According to HSE06-D3//r2SCAN+rVV10, atomic F adsorbed on amorphous SiO2 with 2.1 OSiMe3 and 2.1 OH per nm² (coverage 0.69 per nm², reacted: on 1 Si, CH3 came loose from the slab, and in the surface 1 Si-C bond opened) (remark: not checked against measurements; one small patch, and a learned potential made the glass; the surface is metastable, as it has a lower form; other products may be lower) has a reactive adsorption energy from the gas (negative if exothermic) of -3.00 eV.